Formula & System & Theory & Remark & Result \\
\hline
reaction Ru(Me-amd)2(CO)2* → Ru(CH3NC(CH3)NCH2)(Me-amd)(CO)2* + H* on Ru(10-15) & Me-amd: N,N'-dimethylacetamidinate & rev-vdW-DF2 & this method puts whole depositions too far uphill & reaction energy for separately adsorbed reactants and products -0.29 eV \\
Mo(110) with 3.6×10¹⁴ F/cm² on its terrace & etch step *MoO2 + *F → MoO2F(g) (the Mo is an adatom, and takes F from the terrace), 1.12 nm² cell & RPBE//r²SCAN+rVV10 & not checked against measurements; the open-shell product is less sure & energy change of reaction through to fully separated products 3.45 eV; E$_{des}$(product) 2.72 eV; negative of the adsorption energy of the gaseous product in its most stable adsorbed form found 3.51 eV \\